Computed values

Calculations on CH3N(C)CHCH(O)N(CH)CH3 on Co(0001) with RPBE//rev-vdW-DF2 (remark: the same calculation in rev-vdW-DF2 missed its lab check) yield a formation energy (against CH4(g), NH3(g), H2O(g) and H2(g)) of 11.13 eV. Calculations on AlCl2 on the Al/Ir-terminated (110) surface of IrAl with RPBE//rev-vdW-DF2 (remark: the same calculation in rev-vdW-DF2 missed its lab check) yield a formation energy (against Al(s), HCl(g) and H2(g)) of -3.40 eV. With HISS, we obtain for gallium vacancy near the heterointerface of pseudomorphic Al0.5Ga0.5N grown on GaN(0001) (6.0 Å into the Al0.5Ga0.5N from interface 2, the N face, (000-1), of GaN against Al0.5Ga0.5N, at a site bonded to 4 N, Fermi level at the VBM of GaN, against α-Ga) (remark: one site in one model; the defect moves or rebonds away from this site; a hybrid's energy for a metal is a doubtful reference; not checked against measurements) a formation energy (charge +3) of 5.85 eV and a formation energy (charge +2) of 7.00 eV. Calculations on CCHCHCHCC on Rh(211) with rev-vdW-DF2 (remark: this method missed its lab check) yield a formation energy (against CH4(g) and H2(g)) of 5.54 eV. Calculations on CH3C(C)OH on Ru(0001) with rev-vdW-DF2 (remark: this method missed its lab check) yield a formation energy (against CH4(g), H2O(g) and H2(g)) of 2.15 eV. With optB88-vdW//rev-vdW-DF2, we obtain for Ti(CH3)(NH2)Cl3 on the N/Ti-terminated (100) surface of TiN (remark: the same calculation in rev-vdW-DF2 missed its lab check) a formation energy (against Ti(s), CH4(g), HCl(g), NH3(g) and H2(g)) of -7.40 eV. With RPBE//rev-vdW-DF2, we obtain for CH3CH(CH2)CH3 adsorbed on Al-terminated Al3Ti(110) (remark: the same calculation in rev-vdW-DF2 missed its lab check) a formation energy (against CH4(g) and H2(g)) of 3.31 eV. Calculations on AlH adsorbed on the Al-terminated Al3Ta(110) surface with optB88-vdW//rev-vdW-DF2 (remark: the same calculation in rev-vdW-DF2 missed its lab check) yield a formation energy (against Al(s) and H2(g)) of 0.37 eV. Calculations on Al(C2H5)F adsorbed on the Al-terminated RuAl(100) surface with rev-vdW-DF2 (remark: this method missed its lab check) yield a formation energy (against Al(s), CH4(g), HF(g) and H2(g)) of -0.90 eV. With r²SCAN+rVV10//rev-vdW-DF2, we obtain for Hf(NH)I2 adsorbed on Hf/N-terminated HfN(100) (remark: the same calculation in rev-vdW-DF2 missed its lab check; the program warned about an electronic state) a formation energy (against Hf(s), HI(g), NH3(g) and H2(g)) of -6.70 eV. With DFT-r2SCAN, we obtain for interstitial hydrogen near the Si(001)/SiO2 interface (model 2) (5.3 Å into the amorphous SiO2 from interface 1, bonded to 1 O at charge +1, bonded to 1 Si at charge -1, Fermi level at the VBM of Si, against H2 molecules) (remark: one site in one model; its depth differs with its charge; not checked against measurements) a formation energy (charge -1) of 2.33 eV. With DFT-r2SCAN, we obtain for fluorine incorporated in place of oxygen in an amorphous In-Ga-O network (In-to-Ga ratio of 2 to 1) (O site with bonds to Ga (1.85, 1.87 Å) and In (2.30 Å) before defect formation, εF at the CBM, μ = ½E(F2) and ½E(O2)) (remark: a learned potential made the glass; not checked against measurements; one site in one model; may include the glass's own relaxation) a formation energy (charge +1) of -1.29 eV. With DFT-HSE06, we obtain for substitutional N at the O site in a-InGaZnO with In:Ga:Zn = 2:1:2 (O site with Zn–O = 1.98 Å and In–O = 2.08, 2.09 Å before defect formation, EF = E_CBM, chemical potentials from ½N2 and ½O2) (remark: a learned potential made the glass; not checked against measurements, and a related check on crystals missed; a single hole may be bound too weakly; one site in one model) a formation energy (charge 0) of 4.50 eV. With optB88-vdW//rev-vdW-DF2, we obtain for the Co(CH3NC(CH3)NCH2) adsorbate on the CoAl(110) slab with a terminating layer of Al and Co (remark: the same calculation in rev-vdW-DF2 missed its lab check; the program warned about an electronic state) a formation energy (against Co(s), CH4(g), NH3(g) and H2(g)) of 3.99 eV. Calculations on H interstitial in low-density amorphous InGaZnO4 (5.53 g/cm³) (mean over 5 sites with 2 Zn around the site, Fermi level at the conduction band minimum, against ½H2) with DFT-HSE06 (remark: a learned potential made the glass; not checked against measurements) yield a formation energy (charge -1, counting only the hydride at -1) of 0.86 eV. Calculations on nitrogen incorporated in place of oxygen in an amorphous In-Zn-O network (In-to-Zn ratio of 5 to 1) (site: O, original bonds: In 2.08/2.13/2.17/2.27 Å, Fermi level: CBM, reference states: ½N2 and ½O2) with DD-PBE0 (remark: a learned potential made the glass; not checked against measurements, and a related check on crystals missed; one site in one model) yield a formation energy (charge +1) of 5.71 eV and a formation energy (charge -1) of 4.05 eV.